Calculated properties

formula & space group & theory & result \\
\hline
Ca3Al2As4 & C2/c & r2SCAN + spin-orbit coupling & valence-band spin splitting 0.00 meV; VB spin-splitting coefficient α 0.00 eV Å; conduction-band spin splitting 0.00 meV; k-linear conduction-band spin-splitting coefficient 0.00 eV Å \\
BiNa2KBr6 & #146 & r2SCAN + spin-orbit coupling & valence-band spin splitting 98 meV; conduction-band spin splitting 71 meV \\
BaPdP2O8 & #148 & r2SCAN + spin-orbit coupling & valence-band spin splitting 0.00 meV; VB spin-splitting coefficient α 0.00 eV Å; conduction-band spin splitting 0.00 meV; k-linear conduction-band spin-splitting coefficient 0.00 eV Å \\
C12H14O4S & #4 & r2SCAN + spin-orbit coupling & valence-band spin splitting 0.00 meV; conduction-band spin splitting 0.00 meV \\
Rb4P21I & Cmcm & r2SCAN + spin-orbit coupling & valence-band spin splitting 0.00 meV; VB spin-splitting coefficient α 0.00 eV Å; conduction-band spin splitting 0.00 meV; k-linear conduction-band spin-splitting coefficient 0.00 eV Å \\
SrSeO3 & #62 & r2SCAN + spin-orbit coupling & valence-band spin splitting 0.00 meV; VB spin-splitting coefficient α 0.00 eV Å; conduction-band spin splitting 0.00 meV; k-linear conduction-band spin-splitting coefficient 0.00 eV Å \\
C18H14N2 & #7 & r2SCAN + spin-orbit coupling & valence-band spin splitting 0.00 meV; conduction-band spin splitting 0.00 meV \\
HfAs2O7 & P21/c & r2SCAN + spin-orbit coupling & valence-band spin splitting 0.00 meV; VB spin-splitting coefficient α 0.00 eV Å; conduction-band spin splitting 0.00 meV; k-linear conduction-band spin-splitting coefficient 0.00 eV Å \\
Mg2SrBaF8 & #82 & r2SCAN + spin-orbit coupling & valence-band spin splitting 51 meV; conduction-band spin splitting 0.00 meV \\
ZrCeCa2P4 & #10 & r2SCAN + spin-orbit coupling & valence-band spin splitting 0.00 meV; VB spin-splitting coefficient α 0.00 eV Å; conduction-band spin splitting 0.00 meV; k-linear conduction-band spin-splitting coefficient 0.00 eV Å \\
PdKCsH2 & #107 & r2SCAN + spin-orbit coupling & valence-band spin splitting 0.00 meV; conduction-band spin splitting 16 meV \\
Mo2CuSbO8 & #15 & r2SCAN + spin-orbit coupling & valence-band spin splitting 0.00 meV; VB spin-splitting coefficient α 0.00 eV Å; conduction-band spin splitting 0.00 meV; k-linear conduction-band spin-splitting coefficient 0.00 eV Å \\
Cs2TlInF6 & Fm-3m & r2SCAN + spin-orbit coupling & valence-band spin splitting 0.00 meV; VB spin-splitting coefficient α 0.00 eV Å; conduction-band spin splitting 0.00 meV; k-linear conduction-band spin-splitting coefficient 0.00 eV Å \\
Sr3ZnPtO6 & R-3c & r2SCAN + spin-orbit coupling & valence-band spin splitting 0.00 meV; VB spin-splitting coefficient α 0.00 eV Å; conduction-band spin splitting 0.00 meV; k-linear conduction-band spin-splitting coefficient 0.00 eV Å \\
Li2BaGeS4 & I-42m & r2SCAN + spin-orbit coupling & valence-band spin splitting 0.00 meV; conduction-band spin splitting 0.00 meV \\
Tl2Cr3O12 & Pbcn & r2SCAN + spin-orbit coupling & valence-band spin splitting 0.00 meV; VB spin-splitting coefficient α 0.00 eV Å; conduction-band spin splitting 0.00 meV; k-linear conduction-band spin-splitting coefficient 0.00 eV Å \\